- NbTaK2O6 [C2, No. 5], N(O) (site 1 of 5), site fraction 1/18: DFT (PBEsol) cell length a 8.037 Å, length of lattice vector b 7.999 Å, c-axis lattice parameter 3.995 Å, average of the 2 shortest interatomic distances from the doping site 2.022 Å, relative change in mean atomic volume 0.884 %
- Ta2NbN3 [P-6]: r2SCAN meta-GGA volume per atom 11.4 Å^3/atom
- w-indium(III) nitride, (11-20) slab, 7.2 Å thick: PET-OMAD-S+D3(BJ) (machine-learned potential) surface energy per unit area 1.78 J m⁻²
- HfSnSe4 [C2/m]: PBE+D3(BJ) cell length a 13.95 Å, length of lattice vector b 3.771 Å, c-axis lattice parameter 13.16 Å, calculated density 6.736 g/cm3, mean distance to the closest neighbouring atom 2.672 Å, lattice angle β of the conventional cell 119.1 °